We ran r²SCAN on r²SCAN+rVV10 geometries on an N atom (in C16H40N4Ta, which has no bond to the surface; bonded to H, 2 C and Ta; donating an H bond to O) of reacted Ta(NtBu)(NEt2)3 (turned into C16H40N4Ta (with H from the slab, with no bond to the surface)) on β-Si3N4(0001) termination carrying 6.0 OH + 6.0 NH per nm² (surface coverage 0.67 nm⁻²) (remark: the surface is metastable, as it has a lower form; other products may be lower) and found that its Bader charge of N (ground state) is -1.27 e, its Bader charge of N (with the core hole, counting its charge) is -1.22 e and its adsorbate's gain of Bader electrons with the core hole (which overstates the charge transfer) is 0.09.
When the (N(O)–Ba(Hf)) defect complex in monoclinic hafnium oxide [P21/c, #14] (charge +3, on the O site with 3 Hf at 2.04 to 2.14 Å, atom: N with 2 O at 1.26 to 1.29 Å, 2 Hf at 2.24 to 2.91 Å and 1 Ba at 2.82 Å, part of the defect) is calculated with DFT (r2SCAN), the Bader charge of N (ground state) is 0.53 e.
We ran DFT (r2SCAN) on Li on Ga's site next to a vacancy of N in wurtzite GaN [P63mc] (charge -1) (remark: the vacancy's electrons may be shared out unevenly) and found that its Bader charge of N (one atom 4.1 Å from the defect's centre) is -1.61 e.
We ran DFT (r2SCAN) on the (Ti(Al)–Ge(Al)) defect complex in wurtzite aluminum nitride [P63mc, #186] (q = -2) and found that its Bader charge of N (one atom 2.0 Å from the defect's centre) is -2.16 e, its Bader charge of N (one atom 2.2 Å from the defect's centre) is -2.22 e, its Bader charge of N (mean over 2 atoms 2.6 Å from the defect's centre) is -2.31 e, its Bader charge of Al (mean over 2 atoms 2.7 Å from the defect's centre) is 2.41 e, its Bader charge of Al (mean over 2 atoms 2.9 Å from the defect's centre) is 2.41 e and its Bader charge of N (mean over 2 atoms 3.0 Å from the defect's centre) is -2.22 e.
We ran r²SCAN on r²SCAN+rVV10 geometries on an N atom (in CuH3N2; bonded to H, N and Cu) of the adsorbed product of the step O-Cu(hfac)* + N2H4 → O-Cu(NHNH2)* + Hhfac (earlier: Cu(hfac)2 binds at O-H and loses hfac as Hhfac) on hydroxylated α-cristobalite SiO2(101) (single silanols, 4.9 OH/nm²) (surface coverage 0.61 nm⁻²) (remark: the product may have lower forms) and found that its Bader charge of N (ground state) is -0.59 e and its local spin moment of N (ground state) is 0.41 μB.